crystal, system, functional, ¹¹B quadrupolar coupling constant CQ [MHz], nuclear quadrupole coupling asymmetry η, atomic spin population (Voronoi partitioning) [electrons], PAW-sphere s spin population of the atom [electrons], p-orbital spin population in the atom's PAW sphere [electrons]
h-BN, "pair made of a carbon-for-boron substitution and an aluminum-for-boron substitution, at the measured lattice, charge 0, spin 1/2, about C1 symmetry, nucleus: B with 3 N at 1.45 Å, 2.48 Å from the atom with the most spin", HSE06, 3.47, 0.04, 0.029, 0.001, 0.015